We ran r2SCAN on ZrTa4H2S (P4/nmm) and found that its modulus of elasticity in shear is 43 GPa and its elastic modulus is 109 GPa.

We ran HSE06 on KBa2Ge3SbSe (C2/m) and found that its calculated energy gap is 1.18 eV.